Calculated properties

According to DFT-r2SCAN, Cs2CdZrO4 (I-4) has a formation energy of -2.25 eV/atom.